r2SCAN meta-GGA gives Pd8Sn2P [C2/m] a NN Pd–P separation of 2.28 Å and a NN Pd–Sn separation of 2.73 Å.
r²SCAN+rVV10 predicts that PdSbTe [P21/c, monoclinic] has a NN Pd–Sb separation of 2.67 Å and a NN Pd–Te separation of 2.72 Å.
r2SCAN meta-GGA predicts that Ce2Ir3Be [R-3m] has a NN Ir–Be separation of 2.49 Å and a NN Ce–Ir separation of 2.86 Å.
r2SCAN meta-GGA predicts that Cs2AmF6 [P-3m1, trigonal] has a NN Am–F separation of 2.15 Å and a NN Cs–F separation of 3.06 Å.
r2SCAN meta-GGA predicts that CsPbVO4 [P21/m, monoclinic] has a NN V–O separation of 1.68 Å, a NN Pb–O separation of 2.31 Å and a NN Cs–O separation of 3.15 Å.
r²SCAN+U gives NaTiF4 [Pbcn] a NN Ti–F separation of 1.89 Å and a NN Na–F separation of 2.22 Å.
r2SCAN meta-GGA gives Sr2GaIrO6 [C2/m, monoclinic] a NN Ga–O separation of 1.96 Å, a NN Ir–O separation of 1.96 Å and a NN Sr–O separation of 2.53 Å.
r²SCAN+rVV10 predicts that Sr2MnScSe5 [Cmc21, orthorhombic] has a NN Mn–Se separation of 2.38 Å, a NN Sc–Se separation of 2.61 Å and a NN Sr–Se separation of 3.09 Å.
r2SCAN meta-GGA predicts that Li3Mg2IrO6 [C2/m, monoclinic] has a NN Ir–O separation of 1.94 Å, a NN Mg–O separation of 2.06 Å and a NN Li–O separation of 2.10 Å.
r2SCAN meta-GGA gives Sc2FeGe2 [C2/m, monoclinic] a NN Fe–Ge separation of 2.34 Å and a NN Sc–Ge separation of 2.77 Å.
r2SCAN meta-GGA predicts that Ba2Sr7 [P-3m1, trigonal] has a Sr–Sr nearest-neighbor distance of 4.16 Å and a NN Ba–Sr separation of 4.23 Å.
r2SCAN meta-GGA gives Nd2Ru3Ge5 [Ibam] a NN Ru–Ge separation of 2.45 Å and a NN Nd–Ge separation of 3.00 Å.
r2SCAN meta-GGA predicts that CrFeGe2 [P21] has a NN Fe–Ge separation of 2.38 Å and a NN Cr–Ge separation of 2.45 Å.
r2SCAN meta-GGA predicts that SrLa3Ga2 [Pmc21, orthorhombic] has a NN La–Ga separation of 3.02 Å and a NN Sr–Ga separation of 3.26 Å.
r2SCAN meta-GGA gives KHgPd2F8 [P-1, triclinic] a NN Pd–F separation of 1.92 Å, a NN Hg–F separation of 2.27 Å and a NN K–F separation of 2.61 Å.
r2SCAN meta-GGA predicts that Ta3Ge2 [P4/mbm] has a Ge–Ge nearest-neighbor distance of 2.59 Å and a NN Ta–Ge separation of 2.62 Å.
r2SCAN meta-GGA gives VPd4Cu3 [P4/mmm] a NN Pd–Cu separation of 2.62 Å and a NN V–Pd separation of 2.62 Å.
r²SCAN+U+rVV10 predicts that RbNiRuCl6 [P312, trigonal] has a NN Ru–Cl separation of 2.37 Å, a NN Ni–Cl separation of 2.40 Å and a NN Rb–Cl separation of 3.23 Å.
r2SCAN meta-GGA gives SrPt(PO4)2 [C2/m, monoclinic] a NN P–O separation of 1.51 Å, a NN Pt–O separation of 1.97 Å and a NN Sr–O separation of 2.58 Å.
r2SCAN meta-GGA gives Ir5Ga3 [Cmmm, orthorhombic] a NN Ir–Ga separation of 2.51 Å and an Ir–Ir nearest-neighbor distance of 2.68 Å.
r²SCAN+rVV10 predicts that La6Sb5Te [C2/m, monoclinic] has a NN La–Sb separation of 3.22 Å and a NN La–Te separation of 3.30 Å.
r2SCAN meta-GGA predicts that Ta6VW5 [Immm, orthorhombic] has a NN Ta–W separation of 2.77 Å and a NN Ta–V separation of 2.79 Å.
r2SCAN meta-GGA gives TiCu5 [Cmmm, orthorhombic] a Cu–Cu nearest-neighbor distance of 2.52 Å and a NN Ti–Cu separation of 2.59 Å.
r²SCAN+rVV10 predicts that RbK3Br4 [Cmmm, orthorhombic] has a NN K–Br separation of 3.25 Å and a NN Rb–Br separation of 3.37 Å.